Simulation summary

r2SCAN+rVV10 run on monoclinic As2AuRb (space group C2/m) finished: atomic volume = 27.8 Å³/atom
HSE06 run on Li2CaGeO4 (space group I-42m) finished: magnetic moment = 0.00 μB per atom
r2SCAN run on tetragonal Ag3Ba2NaS4 (space group P-4m2) finished: formation energy from the elements = -1.18 eV per atom
r2SCAN run on orthorhombic Au3KSn2 (space group Cmcm) finished: calculated Eg = 0.00 eV
r2SCAN+D4 run on Bi3(C2O4)2Cl5 (space group P1) finished: formation energy from the elements = -1.21 eV per atom
DD-r2SCANH with spin-orbit coupling run on Li3PaSe4 (space group P2/c) finished: lowest direct band-to-band transition energy minus band gap in DD-r2SCANH = 0.02 eV
r2SCAN+U run on TmCrTeO6 (space group P-31c) finished: ρ = 6.87 g/cc, E_compound − E_competing phases = -9 meV/atom
r2SCAN run on Au2SnBi (space group P-6m2) finished: ρ = 12.22 g/cc, cohesive energy = 3.15 eV per atom, electronic density of states at the Fermi level N(EF) = 0.41 per eV per atom
r2SCAN run on GdSnGe (space group Cmcm) finished: modulus of rigidity (G) = 43 GPa, modulus of elasticity = 107 GPa
r2SCAN run on Ta4PtP (space group P4/mcc) finished: magnetic moment = 0.00 μB per atom
PBE run on monoclinic BaSn2 (space group P21/m), no spin finished: calculated smallest direct gap = 0.35 eV
B3LYP run on orthorhombic CsF3 (space group Pnnm) finished: atomic volume = 26.9 Å³/atom